Simulation summary

* Al2PSb (R3m), -1.5% biaxial strain in the (10-10) plane: MS1 calculated smallest direct gap 0.931 eV
* Al2SnSe (I-42d), under biaxial strain of +3% in the (110) plane: r2SCAN+D3(BJ)-ATM calculated smallest direct gap 1.131 eV
* CdZn2S3 (I-4m2), +3% biaxial strain in the (001) plane, other dimensions held: GW (G₀W₀@PBE) calculated smallest direct gap 2.421 eV
* LaFBr2 (P6_3/mmc), under uniaxial strain of -0.75% in the [11-20] direction: HSE06+D3 calculated smallest direct gap 5.107 eV, energy relative to the unstrained cell 0.406 meV/atom, uniaxial stress, positive in tension -0.559 GPa